Relaxed structures from a DFT study of N on Se's site in MgZnSe2 (P-4m2)

They can include metastable forms and reference structures, such as a clean host or a free molecule. Learned potentials proposed many of the starting structures, and made any amorphous part.

A periodic cell (Mg24NSe47Zn24, charge +1), relaxed in r2SCAN+rVV10:
96
Lattice="0 8.1612 11.6317 8.1612 -12.2419 0 8.1612 12.2419 0" pbc="T T T"
Mg 8.511 -8.504 0.152
Mg 0.35 0.32 0.158
N 1.084 2.031 1.093
Se 3.102 2.039 1.066
Se 8.157 2.04 1.449
Se 8.196 -6.289 1.485
Se 8.18 -2.113 1.484
Se 12.242 -2.067 1.51
Se 4.068 -2.005 1.499
Se 12.168 2.03 1.462
Se 4.058 6.061 1.493
Se 12.232 6.118 1.491
Se 8.179 6.171 1.483
Se 8.202 10.342 1.494
Zn 6.131 -6.116 2.812
Zn 6.134 -2.087 2.823
Zn 6.127 6.146 2.812
Zn 6.144 10.177 2.832
Zn 10.187 -6.159 2.903
Zn 10.205 -2.068 2.892
Zn 10.156 2.048 2.897
Zn 10.201 6.133 2.886
Zn 10.198 10.2 2.906
Zn 1.548 2.024 3.025
Zn 6.546 2.031 3.194
Zn 13.728 2.03 3.24
Se 6.126 -4.108 4.231
Se 6.069 4.102 4.243
Se 6.152 8.152 4.236
Se 10.216 -4.114 4.264
Se 6.082 -0.04 4.254
Se 10.182 -0.002 4.257
Se 14.288 -0.029 4.283
Se 1.978 4.033 4.314
Se 10.171 4.092 4.274
Se 14.264 4.099 4.273
Se 10.228 8.163 4.281
Se 10.151 12.246 4.31
Mg 8.162 -4.105 5.771
Mg 4.05 0.008 5.835
Mg 8.146 -0.028 5.803
Mg 12.214 -0.021 5.816
Mg 4.048 3.976 5.825
Mg 8.118 4.127 5.799
Mg 12.212 4.156 5.831
Mg 4.11 8.114 5.769
Mg 8.174 8.158 5.79
Mg 12.273 8.178 5.809
Mg 8.152 12.218 5.874
Mg 8.118 16.279 5.856
Se 8.112 -6.14 7.299
Se 8.145 -2.067 7.286
Se 8.108 2.055 7.259
Se 12.265 2.068 7.274
Se 4.114 6.058 7.275
Se 8.157 6.137 7.336
Se 4.124 10.162 7.284
Se 4.125 1.991 7.404
Se 12.283 6.17 7.381
Se 8.169 10.167 7.354
Se 12.294 10.207 7.356
Se 8.157 14.254 7.379
Zn 10.219 -2.059 8.625
Zn 10.172 2.109 8.583
Zn 2.03 6.03 8.6
Zn 6.113 6.084 8.719
Zn 10.206 6.132 8.707
Zn 6.125 10.18 8.715
Zn 10.233 10.181 8.704
Zn 10.214 14.248 8.745
Zn 6.098 14.296 8.729
Zn 6.169 -2.049 8.782
Zn 6.189 1.957 8.804
Zn 14.333 6.193 8.806
Se 10.167 0.056 9.878
Se 2.014 8.084 9.894
Se 6.133 4.049 10.115
Se 2.043 4.07 10.082
Se 10.203 4.072 10.059
Se 14.28 4.096 10.115
Se 6.105 8.142 10.11
Se 10.232 8.158 10.111
Se 6.102 12.224 10.101
Se 10.228 12.207 10.113
Se 6.316 -0.068 10.238
Se 14.473 8.219 10.249
Mg 3.963 8.085 11.468
Mg 3.957 12.304 11.451
Mg 8.186 3.959 11.617
Mg 12.223 4.046 11.616
Mg 4.077 4.096 11.617
Mg 8.168 8.088 11.598
Mg 12.312 8.11 11.588
Mg 8.161 12.299 11.592
Mg 12.316 12.263 11.578
Mg 8.174 16.426 11.618

A periodic cell (Mg12NSe23Zn12, atomic moments summing to 0.7 μB), relaxed in r2SCAN+rVV10 with forces of up to 0.10 eV/Å left:
48
Lattice="-4.0806 -8.1612 -5.8158 4.0806 -8.1612 5.8158 -8.1612 4.0806 5.8158" pbc="T T T"
Zn -2.468 -6.162 -3.188
Zn -5.658 -6.149 -3.197
Zn -2.035 -10.247 -2.893
Se -6.068 -8.116 -1.616
Se -2.069 -8.126 -1.599
Se -6.062 -4.177 -1.607
Se -2.068 -4.17 -1.603
Se -1.939 -12.274 -1.441
Mg -8.112 -8.166 -0.052
Mg -4.073 -8.19 -0.019
Mg -0.026 -8.197 -0.035
Mg -8.114 -4.108 -0.042
Mg -4.07 -4.109 -0.012
Mg 0.036 -15.976 0.27
Mg 0.027 -12.622 0.307
N 0.02 -14.308 1.488
Se 0.049 -10.273 1.511
Se -4.054 -10.223 1.542
Se -8.151 -6.152 1.523
Se -4.098 -6.157 1.55
Se 0.025 -6.132 1.518
Se -8.271 -2.09 1.531
Se -4.104 -2.058 1.523
Se 0.018 -1.997 1.496
Zn -1.976 -10.239 2.909
Zn -2.028 -6.144 2.893
Zn -6.198 -2.068 2.881
Zn -2.02 -2.047 2.882
Zn -6.091 -10.214 2.957
Zn -6.148 -6.19 2.966
Se -2.019 -8.185 4.295
Se -6.119 -4.103 4.294
Se -2.02 -4.089 4.286
Se -6.11 -0.021 4.277
Se -6.162 -12.236 4.365
Se -6.18 -8.21 4.393
Se 2.138 -8.143 4.37
Mg -4.073 -8.203 5.834
Mg 0.032 -8.141 5.828
Mg -4.07 -4.091 5.826
Mg 0.034 -4.119 5.815
Mg -8.182 0.007 5.768
Se -4.043 -2.031 7.339
Se -4.027 -6.135 7.362
Se 0.135 -6.121 7.397
Zn -6.091 -2.046 8.746
Zn -6.082 -6.114 8.76
Zn -1.965 -6.101 8.752

A periodic cell (Mg12NSe23Zn12, charge +3), relaxed in HSE06 with forces of up to 0.18 eV/Å left:
48
Lattice="-4.0806 -8.1612 -5.8158 4.0806 -8.1612 5.8158 -8.1612 4.0806 5.8158" pbc="T T T"
Zn -6.084 -6.026 -3.257
Se -6.037 -7.992 -1.673
Se -6.088 -4.146 -1.622
Se -2.034 -8.124 -1.489
Se -2.059 -4.031 -1.469
Se -1.868 -13.637 -0.609
Mg -8.083 -8.086 -0.161
Mg -8.11 -4.1 -0.089
Mg -4.151 -8.15 -0.002
Mg -4.169 -4.135 0.026
Mg 0.028 -3.922 0.047
Mg -0.099 -15.877 0.209
N -0.839 -14.027 0.888
Se -0.051 -6.085 1.406
Se -8.069 -2.012 1.445
Se -4.056 -10.223 1.481
Se -0.041 -10.199 1.533
Se -4.083 -6.152 1.546
Se -8.08 -6.129 1.483
Se -4.004 -2.074 1.5
Se -0.033 -1.802 1.453
Zn -10.146 -5.558 2.467
Zn -2.051 -6.131 2.905
Zn -6.021 -2.017 2.874
Zn -6.028 -10.209 2.975
Zn -2.097 -10.225 2.965
Zn -6.088 -6.103 2.97
Zn -2.011 -1.938 2.951
Zn -9.552 -1.99 3.29
Se -1.876 -4.057 4.205
Se -2.073 -8.159 4.26
Se -6.056 -4.045 4.281
Se -6.159 -0.037 4.348
Se -6.165 -8.162 4.354
Se 1.862 -7.679 4.39
Se -6.249 -12.132 4.47
Mg -3.947 -4.051 5.681
Mg -4.067 -8.07 5.797
Mg -8.085 -4.123 5.761
Mg -0.241 -8.135 5.971
Mg -0.194 -4.247 6.056
Mg -7.777 -8.37 6.264
Se -3.877 -1.99 7.199
Se -4.059 -6.011 7.347
Se -0.244 -6.196 7.568
Zn -6.026 -2.356 8.042
Zn -6.103 -6.445 8.434
Zn -2.206 -6.068 8.995

A periodic cell (Mg12NSe23Zn12, charge +2, net moment 1 μB), relaxed in HSE06 with forces of up to 0.25 eV/Å left:
48
Lattice="-4.0806 -8.1612 -5.8158 4.0806 -8.1612 5.8158 -8.1612 4.0806 5.8158" pbc="T T T"
Zn -6.143 -5.997 -3.354
Se -6.064 -7.962 -1.706
Se -6.071 -4.144 -1.68
Se -2.012 -4.078 -1.475
Se -1.971 -8.138 -1.426
Se -1.936 -13.299 -0.671
Mg -8.095 -8.13 -0.126
Mg -8.098 -4.123 -0.133
Mg -0.202 -15.927 0.028
Mg -4.156 -8.101 -0.039
Mg -4.129 -4.127 -0.017
Mg 0.044 -3.951 0.094
N -0.958 -14.051 0.711
Se -8.059 -2.057 1.431
Se -0.022 -10.258 1.51
Se -4.084 -10.153 1.481
Se -8.068 -6.124 1.479
Se -4.07 -6.123 1.544
Se -4.022 -2.074 1.491
Se -0.003 -1.783 1.469
Se 0.079 -6.044 1.576
Zn -10.123 -5.531 2.493
Zn -6.075 -10.204 2.93
Zn -2.067 -10.196 2.902
Zn -2.015 -6.095 2.903
Zn -6.019 -2.015 2.885
Zn -2.016 -1.936 2.933
Zn -6.076 -6.085 2.978
Zn -9.526 -2.019 3.292
Se -2.06 -8.152 4.239
Se -1.953 -4.018 4.248
Se 1.94 -8.323 4.307
Se -6.139 -8.17 4.336
Se -6.077 -4.036 4.304
Se -6.154 -0.017 4.337
Se -6.228 -12.151 4.421
Mg -0.117 -8.18 5.84
Mg -4.044 -8.101 5.792
Mg -4.005 -4.053 5.78
Mg -8.032 -4.071 5.903
Mg -0.199 -4.151 6.044
Mg -7.798 -8.367 6.196
Se -4.112 -6.084 7.324
Se -3.995 -1.992 7.295
Se -0.271 -6.208 7.439
Zn -5.99 -2.361 8.596
Zn -6.13 -6.192 8.662
Zn -2.229 -6.079 8.904

A periodic cell (Mg12NSe23Zn12, charge +1), relaxed in HSE06:
48
Lattice="-4.0806 -8.1612 -5.8158 4.0806 -8.1612 5.8158 -8.1612 4.0806 5.8158" pbc="T T T"
Se -6.076 -7.957 -1.705
Se -6.074 -4.151 -1.7
Se -2.008 -4.124 -1.475
Se -1.969 -8.181 -1.418
Se -1.881 -13.112 -0.752
Mg -8.099 -4.134 -0.159
Mg -0.249 -15.872 0.022
Mg -4.169 -8.12 -0.037
Mg -4.14 -4.116 -0.032
Mg 0.04 -3.962 0.103
N -0.891 -14.034 0.693
Se -8.048 -2.084 1.438
Se -4.106 -10.172 1.478
Se -0.009 -10.232 1.53
Se -8.063 -6.126 1.474
Se -4.077 -6.118 1.531
Se -4.025 -2.065 1.487
Se -0.006 -1.784 1.462
Se 0.067 -6.046 1.587
Zn -2.016 -14.149 2.351
Zn -10.129 -5.584 2.503
Zn -6.113 -10.206 2.92
Zn -2.074 -10.193 2.889
Zn -2.024 -6.08 2.903
Zn -6.01 -2.023 2.897
Zn -2.014 -1.935 2.943
Zn 2.086 -6.365 2.981
Zn -6.07 -6.105 2.99
Zn -9.547 -2.065 3.281
Se -2.049 -8.148 4.24
Se 1.955 -8.395 4.3
Se -6.107 -8.172 4.341
Se -6.069 -4.045 4.317
Se -1.978 -4.013 4.268
Se -6.147 -0.018 4.347
Se -6.242 -12.156 4.424
Mg -4.007 -0.006 5.718
Mg -0.071 -8.156 5.819
Mg -4.029 -8.122 5.797
Mg -4.011 -4.042 5.833
Mg -8.027 -4.064 5.926
Mg -0.104 -4.167 5.968
Mg -7.89 -8.315 6.126
Se -4.097 -6.111 7.332
Se -0.262 -6.191 7.419
Se -4.078 -1.997 7.356
Zn -6.12 -6.229 8.671
Zn -2.198 -6.076 8.896

A periodic cell (Mg12NSe23Zn12, net moment 1 μB), relaxed in HSE06 with forces of up to 0.15 eV/Å left:
48
Lattice="-4.0806 -8.1612 -5.8158 4.0806 -8.1612 5.8158 -8.1612 4.0806 5.8158" pbc="T T T"
Zn -5.926 -6.118 -3.264
Se -6.097 -8.081 -1.632
Se -6.107 -4.163 -1.627
Se -2.058 -12.241 -1.513
Se -2.053 -8.191 -1.513
Se -2.052 -4.07 -1.518
Mg -8.118 -8.153 -0.063
Mg -8.148 -4.143 -0.092
Mg -4.145 -8.15 -0.009
Mg 0.001 -8.235 0.042
Mg -4.146 -4.119 -0.014
Mg 0.009 -4.011 0.032
Mg -0.108 -16.019 0.178
Mg -0.117 -12.539 0.184
N -0.512 -14.281 1.151
Se -8.093 -2.065 1.449
Se -0.009 -10.311 1.516
Se -4.114 -10.193 1.514
Se -8.151 -6.132 1.501
Se -4.129 -6.135 1.543
Se -0.023 -6.12 1.485
Se -4.055 -2.046 1.473
Se 0.013 -1.93 1.499
Zn -6.139 -10.196 2.937
Zn -2.053 -10.225 2.901
Zn -10.19 -6.164 2.868
Zn -2.057 -6.118 2.888
Zn 2.016 -6.109 2.902
Zn -6.05 -2.041 2.893
Zn -2.016 -2.014 2.899
Zn -6.162 -6.168 2.968
Zn -9.697 -2.053 3.212
Se -2.079 -8.168 4.268
Se 2.023 -8.144 4.302
Se -6.143 -4.079 4.297
Se -2.071 -4.066 4.264
Se -6.133 0 4.288
Se -6.216 -12.201 4.376
Se -6.228 -8.196 4.388
Mg -4.117 -8.123 5.791
Mg -0.042 -8.129 5.796
Mg -4.091 -4.061 5.819
Mg -0.04 -4.078 5.799
Se -4.086 -6.107 7.342
Se -0.052 -6.102 7.332
Se -4.088 -2.01 7.322
Zn -6.13 -6.076 8.703
Zn -2.062 -6.071 8.774

A periodic cell (Mg12NSe23Zn12, charge -1), relaxed in HSE06 with forces of up to 0.13 eV/Å left:
48
Lattice="-4.0806 -8.1612 -5.8158 4.0806 -8.1612 5.8158 -8.1612 4.0806 5.8158" pbc="T T T"
Mg -4.068 -7.797 -5.508
Zn -5.68 -6.121 -3.228
Zn -2.486 -6.135 -3.21
Zn -2.051 -10.225 -2.875
Se -6.081 -8.092 -1.608
Se -2.082 -8.105 -1.601
Se -6.08 -4.155 -1.604
Se -2.084 -4.147 -1.599
Se -1.956 -12.255 -1.436
Mg -8.115 -8.149 -0.054
Mg -8.121 -4.085 -0.054
Mg -4.061 -12.257 0.004
Mg -4.085 -8.181 -0.029
Mg -0.053 -8.184 -0.035
Mg -4.088 -4.074 -0.025
Mg -0.045 -4.057 -0.048
Mg 0.008 -12.606 0.316
N 0.006 -14.283 1.455
Se 0.03 -10.255 1.492
Se -4.074 -10.2 1.535
Se -8.166 -6.129 1.51
Se -4.104 -6.134 1.521
Se 0.014 -6.117 1.503
Se -8.278 -2.068 1.506
Se -4.109 -2.039 1.519
Se 0.008 -1.989 1.481
Zn -1.996 -10.224 2.915
Zn -6.15 -6.165 2.946
Zn -2.039 -6.124 2.891
Zn 2.052 -6.111 2.948
Zn -6.205 -2.046 2.87
Zn -2.022 -2.016 2.9
Zn -6.109 -10.202 2.957
Zn 2.049 -10.179 2.958
Se -2.034 -8.161 4.301
Se -6.135 -4.083 4.297
Se -2.034 -4.075 4.29
Se -6.123 -0.003 4.283
Se -6.183 -12.22 4.377
Se -6.194 -8.186 4.387
Se 2.125 -8.133 4.375
Mg -4.088 -8.178 5.826
Mg 0.019 -8.128 5.825
Mg -4.08 -4.077 5.823
Se -4.065 -2.018 7.328
Se -4.049 -6.115 7.354
Se 0.106 -6.106 7.372
Zn -1.983 -6.08 8.747

A periodic cell (Mg12NSe23Zn12, net moment 1 μB), relaxed in HSE06 with forces of up to 0.18 eV/Å left:
48
Lattice="-4.0806 -8.1612 -5.8158 4.0806 -8.1612 5.8158 -8.1612 4.0806 5.8158" pbc="T T T"
Zn -5.722 -6.112 -3.139
Zn -2.428 -6.125 -3.141
Zn -2.04 -10.224 -2.896
Se -6.076 -8.097 -1.612
Se -2.091 -8.117 -1.591
Se -6.078 -4.143 -1.594
Se -2.087 -4.135 -1.589
Se -1.973 -12.27 -1.457
Mg -8.132 -8.142 -0.059
Mg -4.093 -8.167 -0.005
Mg -0.038 -8.192 -0.033
Mg -8.134 -4.093 -0.038
Mg -4.09 -4.086 0.006
Mg 0.022 -15.96 0.215
Mg 0.007 -12.597 0.229
Se 0.035 -10.297 1.504
Se -4.07 -10.202 1.524
Se -8.164 -6.135 1.512
Se -4.112 -6.137 1.544
Se 0.001 -6.114 1.497
Se -8.282 -2.067 1.515
Se -4.127 -2.035 1.514
Se -0.001 -1.94 1.494
N 0.007 -14.293 1.557
Zn -6.107 -10.195 2.927
Zn -2.004 -10.216 2.903
Zn -2.044 -6.121 2.893
Zn -6.213 -2.046 2.885
Zn -2.049 -2.022 2.879
Zn -6.162 -6.162 2.955
Se -2.027 -8.167 4.287
Se -6.138 -4.086 4.296
Se -2.029 -4.065 4.275
Se -6.127 0.004 4.276
Se -6.165 -12.205 4.355
Se -6.18 -8.201 4.383
Se 2.11 -8.116 4.358
Mg -4.075 -8.178 5.827
Mg 0.012 -8.127 5.825
Mg -4.078 -4.07 5.808
Mg 0.009 -4.095 5.814
Mg -8.187 0.037 5.77
Se -4.037 -6.109 7.34
Se -4.057 -2.013 7.312
Se 0.115 -6.101 7.371
Zn -1.981 -6.084 8.74
Zn -6.109 -2.031 8.715
Zn -6.079 -6.097 8.754

A periodic cell (Mg12NSe23Zn12, charge +3), relaxed in DD-RSH-CAM with forces of up to 0.31 eV/Å left:
48
Lattice="-4.0806 -8.1612 -5.8158 4.0806 -8.1612 5.8158 -8.1612 4.0806 5.8158" pbc="T T T"
Zn -6.078 -6.026 -3.256
Se -6.034 -7.991 -1.661
Se -6.083 -4.146 -1.612
Se -2.037 -8.139 -1.474
Se -2.061 -4.018 -1.454
Se -1.865 -13.645 -0.6
Mg -8.08 -8.085 -0.162
Mg -8.104 -4.1 -0.09
Mg -4.15 -8.152 -0.001
Mg -4.168 -4.136 0.026
Mg 0.024 -3.921 0.05
Mg -0.104 -15.874 0.202
N -0.835 -14.029 0.875
Se -0.053 -6.086 1.388
Se -8.081 -2.014 1.432
Se -0.04 -1.797 1.434
Se -4.052 -10.23 1.459
Se -0.043 -10.209 1.514
Se -4.086 -6.153 1.531
Se -8.076 -6.129 1.465
Se -4.003 -2.075 1.483
Zn -10.149 -5.578 2.474
Zn -2.05 -6.131 2.9
Zn -6.023 -2.018 2.87
Zn -6.026 -10.207 2.97
Zn -2.097 -10.222 2.961
Zn -6.09 -6.103 2.971
Zn -2.012 -1.941 2.951
Zn -9.551 -1.991 3.305
Se -1.874 -4.06 4.218
Se -2.072 -8.157 4.274
Se -6.059 -4.043 4.3
Se -6.162 -8.163 4.373
Se 1.851 -7.662 4.41
Se -6.16 -0.04 4.363
Se -6.247 -12.126 4.49
Mg -3.943 -4.049 5.679
Mg -4.063 -8.071 5.798
Mg -8.091 -4.128 5.764
Mg -0.245 -8.136 5.974
Mg -0.187 -4.254 6.051
Mg -7.782 -8.374 6.258
Se -3.869 -1.988 7.179
Se -4.058 -6.009 7.329
Se -0.244 -6.198 7.561
Zn -6.022 -2.347 8.047
Zn -6.104 -6.419 8.448
Zn -2.21 -6.065 8.998

A periodic cell (Mg12NSe23Zn12, charge +2, net moment 1 μB), relaxed in DD-RSH-CAM with forces of up to 0.30 eV/Å left:
48
Lattice="-4.0806 -8.1612 -5.8158 4.0806 -8.1612 5.8158 -8.1612 4.0806 5.8158" pbc="T T T"
Zn -6.14 -5.996 -3.347
Se -6.062 -7.962 -1.694
Se -6.065 -4.142 -1.669
Se -2.014 -4.077 -1.459
Se -1.973 -8.153 -1.41
Se -1.932 -13.296 -0.652
Mg -8.094 -8.129 -0.128
Mg -8.092 -4.123 -0.136
Mg -0.209 -15.923 0.016
Mg -4.155 -8.1 -0.038
Mg -4.128 -4.128 -0.016
Mg 0.041 -3.946 0.096
N -0.956 -14.05 0.701
Se -8.069 -2.06 1.416
Se -0.021 -10.263 1.496
Se -4.081 -10.152 1.464
Se -8.064 -6.125 1.461
Se -4.072 -6.123 1.529
Se -4.023 -2.076 1.477
Se -0.008 -1.773 1.451
Se 0.078 -6.043 1.557
Zn -10.124 -5.547 2.499
Zn -6.074 -10.203 2.926
Zn -2.067 -10.192 2.901
Zn -2.015 -6.095 2.899
Zn -6.021 -2.016 2.881
Zn -2.016 -1.939 2.931
Zn -6.077 -6.086 2.979
Zn -9.523 -2.025 3.304
Se 1.934 -8.318 4.316
Se -2.062 -8.15 4.253
Se -6.08 -4.034 4.319
Se -1.951 -4.021 4.263
Se -6.226 -12.146 4.441
Se -6.137 -8.173 4.353
Se -6.155 -0.018 4.351
Mg -0.117 -8.185 5.837
Mg -4.043 -8.102 5.794
Mg -4.005 -4.051 5.778
Mg -8.036 -4.074 5.905
Mg -0.196 -4.15 6.046
Mg -7.799 -8.366 6.194
Se -4.111 -6.083 7.308
Se -3.992 -1.989 7.275
Se -0.268 -6.212 7.426
Zn -5.989 -2.353 8.597
Zn -6.128 -6.19 8.668
Zn -2.23 -6.076 8.906

A periodic cell (Mg12NSe23Zn12, charge +1), relaxed in DD-RSH-CAM:
48
Lattice="-4.0806 -8.1612 -5.8158 4.0806 -8.1612 5.8158 -8.1612 4.0806 5.8158" pbc="T T T"
Se -6.075 -7.956 -1.691
Se -6.07 -4.15 -1.69
Se -2.01 -4.12 -1.458
Se -1.971 -8.192 -1.403
Se -1.877 -13.116 -0.733
Mg -8.095 -4.134 -0.162
Mg -0.253 -15.864 0.017
Mg -4.167 -8.12 -0.037
Mg -4.14 -4.117 -0.031
Mg 0.038 -3.957 0.106
N -0.883 -14.032 0.689
Se -8.057 -2.086 1.423
Se -0.01 -1.775 1.446
Se -4.106 -10.174 1.459
Se -0.008 -10.238 1.517
Se -8.06 -6.126 1.457
Se -4.079 -6.119 1.517
Se -4.024 -2.067 1.471
Se 0.064 -6.046 1.567
Zn -2.011 -14.149 2.356
Zn -10.13 -5.607 2.515
Zn -6.112 -10.205 2.918
Zn -2.075 -10.19 2.886
Zn -2.024 -6.08 2.902
Zn -6.012 -2.022 2.892
Zn -2.014 -1.937 2.941
Zn 2.086 -6.35 2.978
Zn -6.072 -6.106 2.99
Zn -9.549 -2.068 3.287
Se 1.951 -8.385 4.309
Se -2.048 -8.147 4.254
Se -6.073 -4.043 4.331
Se -1.977 -4.014 4.283
Se -6.241 -12.151 4.445
Se -6.104 -8.175 4.357
Se -6.149 -0.02 4.362
Mg -4.007 -0.003 5.716
Mg -0.071 -8.157 5.82
Mg -4.027 -8.123 5.798
Mg -4.011 -4.042 5.83
Mg -8.031 -4.069 5.927
Mg -0.097 -4.17 5.964
Mg -7.893 -8.316 6.122
Se -4.095 -6.109 7.317
Se -4.075 -1.995 7.336
Se -0.26 -6.193 7.41
Zn -6.119 -6.226 8.675
Zn -2.199 -6.073 8.899

A periodic cell (Mg12NSe23Zn12, net moment 1 μB), relaxed in DD-RSH-CAM with forces of up to 0.17 eV/Å left:
48
Lattice="-4.0806 -8.1612 -5.8158 4.0806 -8.1612 5.8158 -8.1612 4.0806 5.8158" pbc="T T T"
Zn -5.92 -6.119 -3.26
Se -6.095 -8.08 -1.618
Se -6.105 -4.163 -1.615
Se -2.059 -12.241 -1.496
Se -2.054 -8.194 -1.498
Se -2.053 -4.068 -1.502
Mg -8.119 -8.151 -0.065
Mg -8.146 -4.143 -0.093
Mg -4.144 -8.151 -0.009
Mg -0.001 -8.241 0.045
Mg -4.146 -4.118 -0.013
Mg 0.009 -4.006 0.034
Mg -0.106 -16.011 0.176
Mg -0.115 -12.547 0.181
N -0.499 -14.281 1.144
Se -8.098 -2.066 1.434
Se -0.01 -10.319 1.5
Se -4.114 -10.192 1.5
Se -8.15 -6.132 1.487
Se -4.13 -6.135 1.529
Se -0.022 -6.119 1.468
Se -4.054 -2.046 1.457
Se 0.012 -1.922 1.482
Zn -6.14 -10.196 2.937
Zn -2.054 -10.224 2.9
Zn -10.192 -6.165 2.869
Zn -2.057 -6.119 2.888
Zn 2.017 -6.108 2.902
Zn -6.051 -2.041 2.889
Zn -2.016 -2.014 2.898
Zn -6.163 -6.169 2.969
Zn -9.707 -2.053 3.206
Se -2.08 -8.168 4.282
Se 2.023 -8.143 4.316
Se -6.146 -4.078 4.312
Se -2.071 -4.066 4.278
Se -6.135 -0.001 4.3
Se -6.215 -12.199 4.393
Se -6.226 -8.198 4.404
Mg -4.116 -8.123 5.793
Mg -0.043 -8.128 5.796
Mg -4.091 -4.062 5.818
Mg -0.042 -4.079 5.8
Se -4.087 -6.107 7.329
Se -0.049 -6.103 7.319
Se -4.088 -2.01 7.304
Zn -6.132 -6.076 8.705
Zn -2.061 -6.069 8.774

A periodic cell (Mg12NSe23Zn12, charge -1), relaxed in DD-RSH-CAM with forces of up to 0.16 eV/Å left:
48
Lattice="-4.0806 -8.1612 -5.8158 4.0806 -8.1612 5.8158 -8.1612 4.0806 5.8158" pbc="T T T"
Mg -4.068 -7.798 -5.508
Zn -5.679 -6.12 -3.227
Zn -2.487 -6.136 -3.21
Zn -2.05 -10.224 -2.874
Se -6.081 -8.093 -1.596
Se -2.082 -8.105 -1.587
Se -6.08 -4.155 -1.59
Se -2.083 -4.148 -1.588
Se -1.956 -12.255 -1.425
Mg -8.115 -8.15 -0.055
Mg -8.122 -4.085 -0.053
Mg -4.06 -12.258 0.004
Mg -4.085 -8.181 -0.029
Mg -0.052 -8.185 -0.036
Mg -4.087 -4.075 -0.025
Mg -0.046 -4.056 -0.048
Mg 0.007 -12.605 0.316
N 0.006 -14.284 1.44
Se 0.03 -10.254 1.481
Se -4.074 -10.201 1.521
Se -8.166 -6.129 1.496
Se -4.104 -6.134 1.511
Se 0.014 -6.118 1.489
Se -8.277 -2.068 1.495
Se -4.11 -2.039 1.506
Se 0.009 -1.988 1.47
Zn -1.997 -10.224 2.915
Zn -6.151 -6.166 2.946
Zn -2.038 -6.123 2.892
Zn 2.051 -6.111 2.947
Zn -6.205 -2.044 2.871
Zn -2.023 -2.017 2.899
Zn -6.109 -10.201 2.957
Zn 2.049 -10.178 2.959
Se -2.033 -8.162 4.312
Se -6.135 -4.083 4.308
Se -2.034 -4.075 4.304
Se -6.124 -0.002 4.297
Se -6.183 -12.22 4.388
Se -6.195 -8.185 4.401
Se 2.125 -8.133 4.388
Mg -4.088 -8.179 5.826
Mg 0.019 -8.127 5.826
Mg -4.081 -4.076 5.824
Se -4.05 -6.116 7.34
Se -4.064 -2.018 7.317
Se 0.107 -6.106 7.362
Zn -1.984 -6.08 8.747

A periodic cell (Mg12NSe23Zn12, net moment 1 μB), relaxed in DD-RSH-CAM with forces of up to 0.12 eV/Å left:
48
Lattice="-4.0806 -8.1612 -5.8158 4.0806 -8.1612 5.8158 -8.1612 4.0806 5.8158" pbc="T T T"
Zn -5.774 -6.107 -3.096
Zn -2.368 -6.132 -3.093
Zn -2.039 -10.22 -2.895
Se -6.078 -8.097 -1.594
Se -2.083 -8.122 -1.57
Se -6.077 -4.14 -1.57
Se -2.084 -4.133 -1.57
Se -1.984 -12.278 -1.454
Mg -8.13 -8.141 -0.066
Mg -4.09 -8.166 -0.01
Mg -0.042 -8.208 -0.028
Mg -8.127 -4.096 -0.036
Mg -4.087 -4.085 0.01
Mg 0.024 -15.954 0.171
Mg -0.005 -12.604 0.182
Se 0.034 -10.333 1.479
Se -4.061 -10.2 1.504
Se -8.164 -6.137 1.496
Se -4.115 -6.138 1.532
Se -0.01 -6.115 1.464
Se -8.279 -2.065 1.5
Se -4.128 -2.037 1.51
Se 0.006 -1.909 1.459
N 0.011 -14.294 1.595
Zn -6.102 -10.195 2.907
Zn -2.001 -10.218 2.906
Zn -2.043 -6.12 2.893
Zn -6.214 -2.049 2.895
Zn -2.042 -2.017 2.879
Zn -6.166 -6.164 2.957
Se -2.021 -8.167 4.302
Se -6.143 -4.091 4.314
Se -2.027 -4.061 4.282
Se -6.129 0.008 4.289
Se -6.159 -12.192 4.367
Se -6.177 -8.217 4.396
Se 2.107 -8.107 4.364
Mg -4.069 -8.173 5.829
Mg 0.014 -8.132 5.831
Mg -4.076 -4.067 5.802
Mg 0.005 -4.093 5.814
Mg -8.19 0.049 5.771
Se -4.039 -6.103 7.328
Se -4.061 -2.012 7.295
Se 0.11 -6.102 7.361
Zn -1.989 -6.082 8.745
Zn -6.124 -2.03 8.697
Zn -6.082 -6.099 8.757
